Calculated properties

With HSE06, we obtain for monoclinic La4Zr3ScBi2Sb2 in C2, #5 an electronic density of states near the Fermi level (within about 0.4 eV) of 1.025 states/eV per atom.